Relaxed structures from a DFT study of one S atom on free-standing graphene with a divacancy whose 4 rim atoms are replaced by N

They can include metastable forms, forms that only their symmetry keeps from distorting, and reference structures, such as a clean host or a free molecule. Many lattices were held, and may come from another functional. Learned potentials proposed many of the starting structures, and made any amorphous part.

A sheet (66 C, 4 N and 1 S atoms), relaxed in r2SCAN+rVV10:
71
Lattice="14.7365 0 0 -7.3683 12.7622 0 0 0 14" pbc="T T F"
C 1.841 6.026 6.35
C 4.299 6.025 6.347
C 3.07 6.735 6.341
C 0.609 8.156 6.349
C 3.069 8.154 6.349
N 1.876 0.408 6.443
C 4.293 0.372 6.384
C 6.752 0.357 6.374
C 9.216 0.354 6.405
C 4.307 1.785 6.383
C 6.762 1.773 6.376
C 9.227 1.771 6.431
C 3.081 2.497 6.408
C 5.537 2.487 6.37
C 7.994 2.48 6.395
C -1.832 3.899 6.434
C 0.625 3.883 6.431
C 3.077 3.908 6.379
C 5.534 3.902 6.365
C 7.99 3.895 6.389
C 10.448 3.885 6.432
C -0.604 4.61 6.416
C 1.85 4.607 6.375
C 4.305 4.611 6.358
C 6.759 4.605 6.369
C 9.218 4.598 6.395
C 11.669 4.603 6.405
C -3.071 6.023 6.378
C -0.613 6.025 6.376
C 6.755 6.018 6.364
C 9.213 6.018 6.376
C -1.848 6.74 6.368
C 0.614 6.739 6.355
C 5.527 6.727 6.357
C 7.983 6.723 6.369
C 10.435 6.735 6.374
C 5.522 8.142 6.379
C 7.976 8.139 6.383
C -4.311 8.157 6.372
C -1.858 8.166 6.358
C 6.745 8.845 6.407
C -3.092 8.881 6.364
C -0.624 8.868 6.353
C 1.839 8.86 6.355
C 4.303 8.856 6.374
C 9.192 8.858 6.384
C -5.608 10.289 6.401
C -3.126 10.312 6.368
C -0.633 10.287 6.358
C 1.843 10.28 6.376
C 4.318 10.279 6.43
N 7.953 10.932 6.442
C -4.365 11.027 6.387
C -1.869 10.998 6.364
C 0.607 10.992 6.368
C 3.074 10.979 6.415
C -1.852 12.416 6.372
C 0.616 12.409 6.378
C 3.075 12.399 6.433
C -4.347 12.473 6.402
C 1.878 1.744 6.463
C 0.634 2.473 6.527
C 10.458 2.47 6.486
C 6.796 10.263 6.462
C 5.543 10.976 6.527
C 11.665 0.328 6.563
C 11.701 1.752 6.58
C 12.916 2.495 6.564
N -0.607 1.83 6.696
N 5.48 12.372 6.693
S 14.014 0.417 7.659

A sheet (66 C, 4 N and 1 S atoms), relaxed in r2SCAN+rVV10:
71
Lattice="14.7365 0 0 -7.3683 12.7622 0 0 0 14" pbc="T T F"
C 6.784 10.288 5.919
N 7.942 10.949 5.94
C 5.495 11.029 5.914
N 5.489 12.356 5.889
C 11.704 0.284 6.016
C 5.511 6.732 6.041
C 5.508 8.148 6.006
C 7.957 8.144 6.028
C 3.051 8.156 6.038
C 4.278 8.858 6.007
C 6.736 8.86 5.985
C 1.811 10.277 6.044
C 4.281 10.274 5.986
C 3.052 10.978 6.013
C 3.066 12.389 6.036
C 9.206 0.344 6.077
C 6.734 0.355 6.127
C 11.728 1.729 6.131
C 6.751 1.771 6.139
C 9.228 1.756 6.093
C 10.489 2.444 6.118
C 7.991 2.468 6.109
C 5.517 3.897 6.13
C 7.982 3.889 6.104
C 10.453 3.878 6.136
C 4.282 4.606 6.118
C 6.75 4.598 6.092
C 9.216 4.59 6.109
C -3.086 6.028 6.128
C -0.633 6.045 6.146
C 1.823 6.035 6.114
C 4.28 6.026 6.069
C 6.743 6.017 6.056
C 9.201 6.012 6.091
C 0.591 6.747 6.114
C 3.053 6.738 6.068
C 7.968 6.72 6.054
C 10.421 6.735 6.105
C -1.867 6.751 6.125
C -4.33 8.158 6.105
C -1.882 8.173 6.11
C 0.583 8.165 6.086
C -3.118 8.885 6.116
C -0.648 8.875 6.102
C 1.816 8.867 6.053
C 9.172 8.863 6.073
C -5.628 10.284 6.08
C -0.656 10.292 6.111
C 0.582 10.99 6.08
C 0.595 12.408 6.092
C 5.516 2.483 6.182
C -1.837 3.904 6.207
C 3.052 3.906 6.18
C -0.622 4.624 6.207
C 1.828 4.621 6.18
C 11.666 4.603 6.153
C -3.147 10.316 6.165
C -4.39 11.031 6.24
C -1.893 11.004 6.157
C -1.877 12.415 6.166
C 4.264 0.37 6.275
C 4.285 1.787 6.277
C 3.046 2.488 6.3
C 12.968 2.476 6.264
C 0.605 3.917 6.259
C 0.557 2.498 6.447
C -4.335 12.446 6.426
N -0.6 1.842 6.47
C 1.837 1.792 6.537
N 1.936 0.452 6.909
S -6.405 12.622 8.111

A sheet (66 C, 4 N and 1 S atoms, net moment 0.8 μB), relaxed in r2SCAN+rVV10:
71
Lattice="14.7365 0 0 -7.3683 12.7622 0 0 0 14" pbc="T T F"
S 0.001 -0.001 13.996
C 9.224 0.342 13.997
C 11.705 0.289 13.998
C 4.291 0.379 13.996
C 6.753 0.356 13.997
N 1.904 0.46 13.993
C 11.743 1.728 13.996
C 1.884 1.819 13.994
C 4.315 1.794 13.996
C 6.774 1.77 13.997
C 9.248 1.759 13.997
N -0.552 1.878 13.994
C 10.497 2.447 13.996
C 0.635 2.54 13.994
C 3.095 2.523 13.995
C 5.546 2.487 13.997
C 8.013 2.471 13.997
C 12.97 2.48 13.995
C -1.816 3.905 13.996
C 0.639 3.941 13.995
C 3.087 3.93 13.996
C 5.543 3.902 13.997
C 8.004 3.886 13.997
C 10.469 3.873 13.996
C -0.602 4.633 13.996
C 1.861 4.637 13.996
C 4.316 4.617 13.997
C 6.771 4.598 13.997
C 9.235 4.587 13.997
C 11.684 4.603 13.996
C -3.067 6.025 13.996
C -0.618 6.046 13.996
C 1.842 6.045 13.997
C 4.301 6.024 13.998
C 6.76 6.01 13.998
C 9.221 6.01 13.997
C 3.069 6.736 13.998
C 5.528 6.716 13.998
C 7.987 6.715 13.998
C 10.436 6.735 13.997
C -1.852 6.75 13.996
C 0.61 6.75 13.997
C 3.054 8.144 13.998
C 5.508 8.123 13.999
C 7.971 8.128 13.998
C -4.314 8.158 13.997
C -1.865 8.174 13.997
C 0.599 8.162 13.997
C 4.283 8.831 13.999
C 6.731 8.82 13.999
C -3.099 8.887 13.997
C -0.635 8.874 13.997
C 1.827 8.858 13.998
C 9.185 8.855 13.998
C 4.274 10.238 13.999
C 6.734 10.22 13.999
C -5.6 10.28 13.997
C -3.128 10.313 13.996
C -0.643 10.29 13.997
C 1.823 10.273 13.998
C 5.486 10.941 13.999
N 7.922 10.883 13.998
C -4.374 11.033 13.996
C -1.878 11.002 13.996
C 0.596 10.99 13.997
C 3.055 10.966 13.998
N 5.466 12.301 13.999
C -1.854 12.419 13.996
C 0.617 12.405 13.997
C 3.078 12.381 13.998
C -4.335 12.471 13.995
